Calculated properties

LaHf2CuP4 [No. 63]; r2SCAN; formation energy per atom: -1.2 eV per atom
Sr3Pd4Ge4 [No. 71]; r2SCAN; single-crystal elastic constant C11: 135 GPa; single-crystal elastic constant C12: 39.0 GPa; single-crystal elastic constant C13: 74.7 GPa; single-crystal elastic constant C22: 102 GPa; single-crystal elastic constant C23: 56.8 GPa; single-crystal elastic constant C33: 141 GPa
GeSe2 [Ibam]; r2SCAN+rVV10 shifted to the HSE06 gap; refractive index along the a axis at 589 nm: 2.54; refractive index nb at 589 nm: 2.54; refractive index along the c axis at 589 nm: 2.89 [measured: GeSe2 (phase not stated): refractive index 2.65 (at 589 nm, least principal value), refractive index 2.83 (at 589 nm, middle principal value)]
SnTe [Pnma]; r2SCAN+rVV10; effective mass of electrons along the crystallographic a axis: 0.068 m₀; me* along b: 0.95 m₀; electron mass parallel to the c-axis: 1.8 m₀
Hf4CN2 [C2/m]; r2SCAN; bare intraband plasma frequency ħω_p: 3.86 eV; unscreened plasma energy (minimum over polarisation directions): 3.43 eV; position of the lowest plasmon resonance: 16.24 eV; solar absorptance of an opaque sample: 50 %; luminous transmittance of a 10 nm thick film: 33 %; spectral extent of optical hyperbolicity: 0.00 eV
Mg2TiO2(BO3) [No. 55]; r2SCAN+U; CBM effective mass: 3.10 m₀
Sr2Au3In6 [No. 189]; r2SCAN; bare intraband plasma frequency ħω_p: 3.81 eV; unscreened plasma energy (minimum over polarisation directions): 3.15 eV; position of the lowest plasmon resonance: 10.92 eV; −ε1/ε2 at 633 nm: 0.32; solar absorptance of an opaque sample: 35 %; luminous transmittance of a 10 nm thick film: 23 %
Pu2BrCl4 [No. 166]; r2SCAN+rVV10; volume per atom: 29 Å3/atom
Au6Zn2Ga [C2/m]; r2SCAN; volume per atom: 17 Å3/atom
InGa2Te4 [No. 121]; r2SCAN+rVV10; mean imaginary dielectric constant ε₂ due to interband transitions at wavelengths of 800 to 2500 nm: 4.0
SrCaFeSnO6 [No. 216]; r2SCAN+U; Drude plasma frequency: 2.04 eV; square root of the mean-square Fermi velocity: 3.65 ×10⁵ m/s; product of electrical resistivity ρ and carrier mean free path λ: 48.2 ×10⁻¹⁶ Ω m²; degree of spin polarization of the current: 100 %
AgMnInTe3 [No. 8]; HSE06; computed Eg: 1.4 eV
Li3PaV2S6 [No. 12]; r2SCAN; volume per atom: 18 Å3/atom
4H-tin disulfide; r2SCAN+rVV10; EFG Vzz (Sn): 0.99 ×10²¹ V/m²; EFG asymmetry (Sn): 0.00
ZnAl2Te4 (zinc aluminum telluride) [No. 227]; r2SCAN+rVV10; K0: 58 GPa
La2MgVN [No. 123]; r2SCAN + spin-orbit coupling; m_orb(V) for M ∥ c: -0.044 Bohr magnetons; mL(V) with spins along the a direction: -0.028 Bohr magnetons
Nb8Pd [No. 139]; r2SCAN; R(450 nm): 57 %; R(550 nm): 63 %; R(633 nm): 66 %; R(650 nm): 66 %
La2MnRh4Ge3 [P-4m2]; r2SCAN; G-modulus: 41.4 GPa; modulus of elasticity: 112 GPa; transverse contraction ratio: 0.36; density: 8.60 g/cm³; bulk modulus B: 134 GPa; universal elastic anisotropy index: 0.23
CoFeRhS4 [P4122]; r2SCAN; sulfur 3p occupation number per atom: 4.7; occupied S 3p band center relative to the Fermi level: -3.92 eV
La3Ga [No. 221]; r2SCAN (remark: metallic, and in good metals electrons carry most of the heat); ratio of bulk modulus to shear modulus: 2.45; longitudinal sound velocity vL: 3.08 km/s; transverse acoustic velocity: 1.58 km/s; mean sound speed: 1.77 km/s; Debye temperature: 170 K; minimal lattice thermal conductivity (k_min): 0.36 W m⁻¹ K⁻¹
Na2ScGaI6 [No. 146]; r2SCAN+rVV10; formation energy per atom: -1.2 eV per atom
YMnAl4 [No. 51]; r2SCAN; mean Bader atomic volume of yttrium: 16.6 Å³; mean Bader atomic volume of manganese: 29.1 Å³; mean Bader atomic volume of aluminum: 15.1 Å³
La3Y3MgS8 [No. 166]; r2SCAN; mean Bader atomic volume of lanthanum: 22.4 Å³; mean Bader atomic volume of yttrium: 15.1 Å³; mean Bader atomic volume of magnesium: 5.9 Å³; mean Bader atomic volume of sulfur: 30.4 Å³
Na2ZrGeO5 [No. 14]; r2SCAN; density of states effective mass for electrons: 0.51 m₀; 300 K effective density of conduction-band states NC: 9.2e+18 per cm³; energy offset of the second conduction band from the first: 0.58 eV; effective mass of a hole (m*h): 1.7 m₀; hole density-of-states effective mass: 7.4 m₀; effective density of states in the valence band at room temperature: 5e+20 per cm³